First-principles data

monoclinic Nb$_2$SnBaO$_8$ [C2/m, monoclinic], (100)-oriented surface, 9.0 Å thin film by r²SCAN+SOC => E$_{vac}$ − E$_{CBM}$ 4.28 eV
YSiTe3 [P-31m], sheet, 1 layer by LDA+SOC => E$_{vac}$ − E$_{CBM}$ 4.91 eV
rhombohedral Zn$_3$BeS$_2$Se$_2$ [R3m, rhombohedral], (11$\bar{2}$0)-oriented surface, 3.8 Å thin film by r²SCAN+D3(BJ)-ATM => E$_{vac}$ − E$_{CBM}$ 2.86 eV
monoclinic CaLi$_2$I$_4$ [C2/m, monoclinic], (110)-oriented surface, 8.6 Å thin film by HSE12s => E$_{vac}$ − E$_{CBM}$ 2.29 eV